DFT results

wurtzite GaN in P63mc, vacancy of Ga next to a vacancy of N, net spin 1 μB at charge +1 and 0 μB at charge 0 by HSE06 + one-dimensional multiphonon theory (remark: the carrier changes its orbital on the way; other routes probably dominate; depends on where the coupling is taken; such values missed their lab check badly, and real capture can be far faster) → direct NMP electron capture cross section, 300 K, charge state +1 2.2e-21 cm², direct NMP electron capture cross section, 150 K, charge state +1 4.2e-22 cm², direct NMP electron capture cross section, 450 K, charge state +1 1.5e-20 cm², electron trapping coefficient at 300 K via direct multiphonon emission, trap charge state +1 prior to capture 5.7e-14 cm³/s, thermal activation energy of σn near 300 K, electron capture at q = +1 0.10 eV
4H-SiC in P6_3mc, #186, Ag_Si defect, Si_h site, net magnetic moment 3 μB when the charge is 0 and 2 μB when it is -1 by r2SCAN + one-dimensional multiphonon theory with HSE06 coupling (remark: the spin is unsure; other routes probably dominate; such values missed their lab check badly, and real capture can be far faster) → direct multiphonon hole capture cross-section at 300 K, charge state -1 6.4e-21 cm²